Calculated properties

- W(110) (bare) versus β-phase Si<sub>3</sub>N<sub>4</sub>(0001) terminated by OH at 6.0 per nm² and NH at 6.0 per nm², initial uptake of tetrakis(dimethylamido)hafnium after the inhibitor butanal (100 Pa; a layer with a one-molecule gap in each cell wherever it stays), precursor at 10 Pa: transition-state theory on optB88-vdW//r2SCAN+rVV10 (no better than guessing on published processes) (remark: r2SCAN+rVV10 missed its lab check on sticking probabilities; first steps on ideal surfaces, not a film's selectivity; the limits are for a further step that takes 1 s or no time; the slab has a lower form; this approach missed its lab check on selectivity; uptake on W(110) may be too high) lower bound on log10 of the W(110):hydroxylated Si<sub>3</sub>N<sub>4</sub> uptake-rate ratio at 150 °C -5.0, lower bound on log10 of the W(110):hydroxylated Si<sub>3</sub>N<sub>4</sub> uptake-rate ratio at 250 °C -6.1, lower bound on log10 of the W(110):hydroxylated Si<sub>3</sub>N<sub>4</sub> uptake-rate ratio at 350 °C -6.8, upper-bound estimate of the decadic logarithm of the uptake-rate ratio of W(110) to hydroxylated Si<sub>3</sub>N<sub>4</sub> at 150 °C -2.7, upper-bound estimate of the decadic logarithm of the uptake-rate ratio of W(110) to hydroxylated Si<sub>3</sub>N<sub>4</sub> at 250 °C -4.3, upper-bound estimate of the decadic logarithm of the uptake-rate ratio of W(110) to hydroxylated Si<sub>3</sub>N<sub>4</sub> at 350 °C -5.3